periclase (MgO) | r²SCAN | formation energy -3.00 eV per atom [experiment: formation enthalpy = -143.9 kcal/mol (rock salt)]
LiTbSe2 (space group R-3m) | HSE06, without spin-orbit coupling (remark: 4f levels left out) | calculated band gap in the photodiode 2.30 eV
Tl3GaF6 (space group Fm-3m, no. 225) | r2SCAN+rVV10 | density 7.47 g/cm³ | energy above competing phases 36 meV/atom | cohesive energy 3.89 eV/atom
Mg2SnSiP4 (space group I-4, no. 82), (110) face | r²SCAN | surface energy 0.85 J/m²